Q: What does r2SCAN give for monoclinic Tm₃O₄F (C2/m, No. 12)?
A: The ρ is 9.66 g/cm³.

Q: What does r2SCAN give for triclinic Sm₂Zr₃O₉ (P-1, No. 2) (NM calculation)?
A: The ρ is 6.62 g/cm³.

Q: What does LDA give for YB (P63/mmc)?
A: The ρ is 5.12 g/cm³, the formation energy ΔEcp relative to the most competing phases is 18 meV per atom and the density of states at the Fermi level is 0.81 per eV per atom.

Q: What does r2SCAN give for orthorhombic CdZn₂O₃ (Imm2, No. 44)?
A: The ρ is 6.14 g/cm³ and the formation energy ΔEcp relative to the most competing phases is 46 meV per atom.

Task: estimate the r2SCAN+rVV10 result for monoclinic LiAlGe₅ (C2, No. 5).
Answer: ρ 4.29 g/cm³, formation energy ΔEcp relative to the most competing phases 100 meV per atom and E_coh per atom 3.72 eV per atom

Task: estimate the r2SCAN+rVV10 result for orthorhombic Sr₂CdBiAs (Cmc2₁, No. 36).
Answer: ρ 6.09 g/cm³, formation energy ΔEcp relative to the most competing phases 12 meV per atom and E_coh per atom 3.17 eV per atom

Task: estimate the r2SCAN+rVV10 result for rhombohedral CdI (R-3m, No. 166).
Answer: ρ 5.37 g/cm³, formation energy ΔEcp relative to the most competing phases 56 meV per atom and E_coh per atom 1.87 eV per atom

Task: estimate the r2SCAN+rVV10 result for trigonal BaB₃N₃F₂ (P-3, No. 147).
Answer: ρ 3.66 g/cm³, formation energy ΔEcp relative to the most competing phases 38 meV per atom and E_coh per atom 6.43 eV per atom